Calculated properties

ωB97M-V/SMD//B3LYP-D4 with 12 explicit outer waters gives the reaction [Hf(OH)4(H2O)2] + C6H6O3 ⇌ [Hf(C6H5O3)(OH)3(H2O)2] + H2O in aqueous solution (ligand, in any protonation state: maltolate) (remark: not checked against measurements, and ωB97M-V/SMD's mean absolute error on binding constants is 2.5 log units) a log10 of the equilibrium constant at 25 °C of 8.8 and a standard Gibbs energy of reaction at 25 °C of -50.2 kJ/mol.
LC-ωPBE-D3(BJ)/SMD//B3LYP-D4 with no outer waters gives the aqueous equilibrium [Te(HO2)(OH)3] + H2O2 ⇌ [Te(HO2)2(OH)2(H2O)] (ligand, in any protonation state: peroxide) (remark: not checked against measurements, and ωB97M-V/SMD's mean absolute error on binding constants is 9.3 log units) a log10 of the equilibrium constant at 25 °C of -2.9.
ωB97M-V/SMD//B3LYP-D4 with no outer waters predicts that ligand substitution in aqueous medium ([Pt(OH)4(H2O)2] + C2H7NO ⇄ [Pt(C2H6NO)(OH)3(H2O)] + 2 H2O) (ligand, in any protonation state: ethanolamine) (remark: not checked against measurements, and ωB97M-V/SMD's mean absolute error on binding constants is 9.3 log units) has a log10 of the equilibrium constant at 25 °C of 16.2 and a standard Gibbs energy of reaction at 25 °C of -92.7 kJ/mol.
ωB97M-V/SMD//B3LYP-D4 with 12 explicit outer waters predicts that the solution equilibrium [Ge(OH)6]^2- + C3H6O3 <=> [Ge(C3H4O3)(OH)4]^2- + 2 H2O with water as the solvent (ligand, in any protonation state: L-lactate) (remark: not checked against measurements, and ωB97M-V/SMD's mean absolute error on binding constants is 2.5 log units) has a log10 of the equilibrium constant at 25 °C of 12.0 and a standard Gibbs energy of reaction at 25 °C of -68.3 kJ/mol.
PBE0-D3(BJ)/SMD//B3LYP-D4 with no outer waters predicts that Ge(OH)4 + C7H6O3 = Ge(C7H5O3)(OH)3(H2O) (aqueous) (ligand, in any protonation state: salicylate) (remark: not checked against measurements, and ωB97M-V/SMD's mean absolute error on binding constants is 9.3 log units) has a log10 of the equilibrium constant at 25 °C of -5.8.
PBE0-D3(BJ)/SMD//B3LYP-D4 with 12 explicit outer waters predicts that the reaction [Pt(OH)4(H2O)2] + C3H4N2 ⇌ [Pt(C3H4N2)(OH)4(H2O)] + H2O in aqueous solution (ligand, in any protonation state: imidazole) (remark: not checked against measurements, and ωB97M-V/SMD's mean absolute error on binding constants is 2.5 log units) has a log10 of the equilibrium constant at 25 °C of 10.7.
r²SCAN-D4/SMD//B3LYP-D4 with no outer waters gives the aqueous equilibrium [Hf(OH)2(H2O)6]²⁺ + C6H5NO2 ⇌ [Hf(C6H4NO2)(OH)(H2O)5]²⁺ + 2 H2O (ligand, in any protonation state: picolinate) (remark: not checked against measurements, and ωB97M-V/SMD's mean absolute error on binding constants is 9.3 log units) a log10 of the equilibrium constant at 25 °C of 5.8.
ωB97M-V/SMD//B3LYP-D4 with 12 explicit outer waters predicts that the solution equilibrium [Hf(C6H4O2)(OH)4]^2- + C6H6O2 <=> [Hf(C6H4O2)2(OH)2]^2- + 2 H2O with water as the solvent (ligand, in any protonation state: catecholate) (remark: not checked against measurements, and ωB97M-V/SMD's mean absolute error on binding constants is 2.5 log units) has a log10 of the equilibrium constant at 25 °C of 7.1 and a standard Gibbs energy of reaction at 25 °C of -40.7 kJ/mol.
ωB97M-V/SMD//B3LYP-D4 with no outer waters gives ligand substitution in aqueous medium ([Ru(OH)4(H2O)2] + C2H2O4 ⇄ [RuO(C2O4)(H2O)3] + 2 H2O) (ligand, in any protonation state: oxalate) (remark: not checked against measurements, and ωB97M-V/SMD's mean absolute error on binding constants is 9.3 log units) a log10 of the equilibrium constant at 25 °C of 15.1 and a standard Gibbs energy of reaction at 25 °C of -86.1 kJ/mol.
LC-ωPBE-D3(BJ)/SMD//B3LYP-D4 with no outer waters gives the aqueous ligand substitution [TeO(C2H3O2)(OH)4]⁻ + C2H4O2 → [TeO(C2H3O2)2(OH)3]⁻ + H2O (ligand, in any protonation state: acetate) (remark: not checked against measurements, and ωB97M-V/SMD's mean absolute error on binding constants is 9.3 log units) a log10 of the equilibrium constant at 25 °C of -3.6.
ωB97M-V/SMD//B3LYP-D4 with 12 explicit outer waters plus a DLPNO-CCSD(T) correction found without them gives ligand substitution in aqueous medium ([Hf(OH)4(H2O)2] + C4H6O5 ⇄ [Hf(C4H3O5)(OH)(H2O)3] + 2 H2O) (ligand, in any protonation state: L-malate) (remark: not checked against measurements, and ωB97M-V/SMD's mean absolute error on binding constants is 2.5 log units) a log10 of the equilibrium constant at 25 °C of 12.4.
LC-ωPBE-D3(BJ)/SMD//B3LYP-D4 with no outer waters predicts that the aqueous equilibrium [Ge(OH)6]²⁻ + C6H6O3 ⇌ [Ge(C6H5O3)(OH)5]²⁻ + H2O (ligand, in any protonation state: maltolate) (remark: not checked against measurements, and ωB97M-V/SMD's mean absolute error on binding constants is 9.3 log units) has a log10 of the equilibrium constant at 25 °C of 1.4.
ωB97M-V/C-PCM//B3LYP-D4 with no outer waters gives the aqueous equilibrium [MoO3(OH)]⁻ + C4H6O5 ⇌ [MoO2(C4H4O5)(OH)(H2O)]⁻ (ligand, in any protonation state: L-malate) (remark: not checked against measurements, and ωB97M-V/SMD's mean absolute error on binding constants is 9.3 log units) a log10 of the equilibrium constant at 25 °C of 5.0.
PBE0-D3(BJ)/SMD//B3LYP-D4 with no outer waters predicts that the reaction [RuO(OH)4] + C3H4O4 ⇌ [RuO2(C3H3O4)(OH)(H2O)] + H2O in aqueous solution (ligand, in any protonation state: malonate) (remark: not checked against measurements, and ωB97M-V/SMD's mean absolute error on binding constants is 9.3 log units) has a log10 of the equilibrium constant at 25 °C of -0.4.
ωB97M-V/SMD//B3LYP-D4 with 12 explicit outer waters plus a DLPNO-CCSD(T) correction found without them gives the formation of [As(C2O4)2(OH)2]⁻ and 2 H2O from [As(C2O4)(OH)4]⁻ and C2H2O4 in water (ligand, in any protonation state: oxalate) (remark: not checked against measurements, and ωB97M-V/SMD's mean absolute error on binding constants is 2.5 log units) a log10 of the equilibrium constant at 25 °C of 0.5.
r²SCAN-D4/SMD//B3LYP-D4 with 12 explicit outer waters gives the aqueous equilibrium [Ge(C2O4)2(OH)2]²⁻ + C2H2O4 ⇌ [Ge(C2O4)3]²⁻ + 2 H2O (ligand, in any protonation state: oxalate) (remark: not checked against measurements, and ωB97M-V/SMD's mean absolute error on binding constants is 2.5 log units) a log10 of the equilibrium constant at 25 °C of 0.2.
r²SCAN-D4/SMD//B3LYP-D4 with no outer waters predicts that the solution-phase equilibrium C6H5NO2 + [Zr(OH)2(H2O)6]²⁺ ⇌ [Zr(C6H4NO2)(OH)(H2O)5]²⁺ + 2 H2O (solvent: water) (ligand, in any protonation state: picolinate) (remark: not checked against measurements, and ωB97M-V/SMD's mean absolute error on binding constants is 9.3 log units) has a log10 of the equilibrium constant at 25 °C of 4.3.
ωB97M-V/SMD//B3LYP-D4 with 12 explicit outer waters gives the aqueous equilibrium [WO3(OH)]⁻ + C2H4O3 ⇌ [WO2(C2H2O3)(OH)(H2O)]⁻ (ligand, in any protonation state: glycolate) (remark: not checked against measurements, and ωB97M-V/SMD's mean absolute error on binding constants is 2.5 log units) a log10 of the equilibrium constant at 25 °C of 7.8 and a standard Gibbs energy of reaction at 25 °C of -44.3 kJ/mol.
ωB97M-V/SMD//B3LYP-D4 with 12 explicit outer waters predicts that the reaction [NbO(OH)3(H2O)2] + Br⁻ + H⁺ ⇌ [NbOBr(OH)2(H2O)2] + H2O in aqueous solution (remark: not checked against measurements, and ωB97M-V/SMD's mean absolute error on binding constants is 2.5 log units) has a log10 of the equilibrium constant at 25 °C of -0.7 and a standard Gibbs energy of reaction at 25 °C of 3.7 kJ/mol.